Calculated properties

We ran HSE06 hybrid DFT on a (10-10)-oriented slab of F$_3$Ga (about 7 Å thick) and found that its theoretical energy band gap is 6.47 eV.
We ran DFT-LDA on Co$_4$IrNb (space group F-43m, cubic) and found that its DOS near E$_F$ (about ±0.4 eV) is 1.498 states/eV per atom, its spin polarization ratio near the Fermi energy is -42.70 % and its highest spin moment of any atom is 1.194 μ_B.